Simulation summary

With r2SCAN meta-GGA, we obtain for the Mössbauer signal from 99Ru nuclei in LaRu2B6 (space group Immm) an isomer shift against Ru metal (Ru) of -0.24 mm/s, a quadrupole coupling (Ru) of -0.30 mm/s, a field gradient Vzz (Ru) of -3.88 ×10²¹ V/m² and a field gradient's asymmetry (Ru) of 0.89. Calculations on Ba2RhSn (space group R3m) with r²SCAN+rVV10 yield a resistivity times mean free path along worst axis of 113 ×10⁻¹⁶ Ω m². Calculations on LaMg6Si2 (space group P4/mmm) with r2SCAN meta-GGA yield an electrons per atom (filled shells, La 5d) of 2.5, a band centre from the Fermi level (filled shells, La 5d) of -2.24 eV, an electrons per atom (filled shells, La 4f) of 0.2, a band centre from the Fermi level (filled shells, La 4f) of -1.50 eV, an electrons per atom (filled shells, Si 3p) of 3.6 and a band centre from the Fermi level (filled shells, Si 3p) of -2.84 eV. Calculations on Co2(TeO3)Br2 (space group Pccn) with r²SCAN+U+rVV10 yield a formation energy of -1.03 eV/atom. With HSE06 hybrid DFT, we obtain for ZrPd4Sn (space group Cmmm) a calculated band gap of 0.00 eV. Calculations on Ba2NpRuO6 (space group Fm-3m) with r²SCAN+U yield a states at the Fermi level per eV per atom of its element (Ba 5d) of 0.031, a states at the Fermi level per eV per atom of its element (Np 6d) of 0.073, a states at the Fermi level per eV per atom of its element (Np 5f) of 0.23, a states at the Fermi level per eV per atom of its element (Ru 4d) of 1.31 and a states at the Fermi level per eV per atom of its element (O 2p) of 0.066. Calculations on LaRhGa4 (space group Pmma) with r2SCAN meta-GGA yield an electrons per atom (filled shells, La 5d) of 2.2, a band centre from the Fermi level (filled shells, La 5d) of -2.96 eV, an electrons per atom (filled shells, La 4f) of 0.2, a band centre from the Fermi level (filled shells, La 4f) of -1.80 eV, an electrons per atom (filled shells, Rh 4d) of 8.3 and a band centre from the Fermi level (filled shells, Rh 4d) of -3.49 eV. Calculations on TaCoRhGa (space group F-43m) with r2SCAN meta-GGA yield an interband ε2 (0.5 eV) of 0.01, an interband ε2 (0.75 eV) of 0.21, an interband ε2 (1 eV) of 8.0, an interband ε2 (1.25 eV) of 23, an interband ε2 (1.5 eV) of 17 and an interband ε2 (2 eV) of 17. Calculations on Sr3CoIrO6 (space group C2/c) with r²SCAN+U shifted to the HSE06 gap yield a refractive index at long wavelengths of 2.17, an electronic permittivity of 4.70, a refractive index at 589 nm of 1.92, a birefringence at long wavelengths of 0.201, a birefringence at 589 nm of 0.507 and an onset of direct absorption at 1 per μm of 1.83 eV. With r2SCAN meta-GGA, we obtain for Dy3SnC (space group Pm-3m) a mean interband ε2 from 800 to 2500 nm of 9.5. Calculations on C11H12FIN4O3 (space group P1) with r²SCAN+rVV10 yield a nearest neighbours (C–O) of 1.42 Å and a nearest neighbours (C–I) of 2.07 Å. Calculations on CsMo3O8 (space group P-3m1) with r²SCAN+U shifted to the HSE06 gap yield a refractive index at long wavelengths of 2.04, an electronic permittivity of 4.16, a refractive index at 589 nm of 2.25, a birefringence at long wavelengths of 0.041, a birefringence at 589 nm of 0.153 and an onset of direct absorption at 1 per μm of 2.41 eV. Calculations on Ge2TeSe (space group R-3m) with HSE06 hybrid DFT yield a calculated least direct gap of 0.53 eV, a calculated band gap with spin-orbit coupling of 0.43 eV and a calculated least direct gap with spin-orbit coupling of 0.43 eV. With r2SCAN meta-GGA, we obtain for TbMn4Al8 (space group I4/mmm) a volume of 15.5 Å³/atom. Calculations on Hf3RhN (space group Cmcm) with r2SCAN meta-GGA yield an electrons per atom (filled shells, Hf 5d) of 2.8, a band centre from the Fermi level (filled shells, Hf 5d) of -2.55 eV, an electrons per atom (filled shells, Rh 4d) of 8.2, a band centre from the Fermi level (filled shells, Rh 4d) of -3.22 eV, an electrons per atom (filled shells, N 2p) of 4.1 and a band centre from the Fermi level (filled shells, N 2p) of -5.23 eV. Calculations on BiMg2ZrO6 (space group R3) with HSE06 hybrid DFT yield a calculated band gap of 1.01 eV.